[r2SCAN] Σ5 (310)[001] symmetric tilt grain boundary in bcc Mo, pulled along its normal at 0 K with the lateral lattice held, 52-site bicrystal 5.2 Å across at its narrowest with boundaries 13 Å apart, 450 eV cutoff, strain counted from the clean bicrystal's length: distance between the Mo-Mo neighbours that the load stretches most (at the highest stress) = 2.85 Å, radius of the largest void, to the nearest nucleus (at the highest stress) = 2.2 Å, largest lateral slip between neighbouring atoms (at the highest stress) = 0.1 Å